Simulation summary

Si, Be interstitial defect, defect charge +2, local symmetry Td
functional: HSE06 at r²SCAN's lattice
average Be–Si bond length (4 bonds of the defect Be, 64-site supercell, single k-point): 2.407 angstrom